Computed values

PtNb7 in I4/mmm, no. 139; DFT (LDA); density of states within about 0.2 eV of the Fermi level: 0.822 states/eV per atom
cyclododecasulfur (S), +2.4% (010) biaxial strain, out-of-plane dimension fixed; HSE12; computed band gap: 3.62 eV [experiment: unstrained S (Fddd): band gap = 2.6 eV (300 K)]
SnMg2Rb4Si in Amm2, no. 38; DFT (PBEsol); lowest optical phonon at the zone centre (negative if imaginary): 43.98 cm⁻¹
GaAl6P6Sb in R3m; PET-OMAD-S (machine-learned potential); lowest optical phonon at the zone centre (negative if imaginary): 41.27 cm⁻¹
Ta2Si in I4/mcm, no. 140, uniaxial strain ∥ [100]: +1.6%, transverse dimensions constant; hybrid DFT (HSE06); computed band gap: 0.00 eV [experiment: unstrained Ta2Si (I4/mcm): band gap = 0 eV (metallic, no gap)]
La3Cu2Sn4 in C2/m; DFT (r2SCAN); volume: 26.7 Å³ per atom
Mg2Cd3Se4Te in R3m, no. 160; DFT (r2SCAN); elastic constant C13: 32.31 GPa; elastic constant C33: 77.98 GPa; elastic constant C44: 13.36 GPa; Poisson's ratio (Hill average): 0.352; longitudinal speed of sound in a polycrystal: 3.801 km/s; transverse speed of sound in a polycrystal: 1.817 km/s
In2Cu3Co in Cm, no. 8; hybrid DFT (HSE06); net magnetic moment: 0.28 μB per atom
FeCr3 in Cmcm, no. 63; DFT (r2SCAN) (remark: doubtful); spin polarisation near the Fermi level: 20.35 %; largest spin moment on one atom: 3.013 μB
CuAuPd6 in P4/mmm, no. 123; hybrid DFT (HSE06); volume: 14.9 Å³ per atom
ZnAg2SiS2Te2 in C2, no. 5; DFT (PBEsol); onset of strong absorption (10 per μm): 2.021 eV; reflectance at 589 nm: 32.92 %; refractive index at 589 nm: 3.592; extinction coefficient at 589 nm: 0.575; refractive index at 193 nm: 1.744; extinction coefficient at 193 nm: 2.165
TiSi in Cmmm, no. 65; r2SCAN+rVV10; density of states within about 0.2 eV of the Fermi level: 0.535 states/eV per atom; mean Fermi velocity: 4.833 10⁵ m/s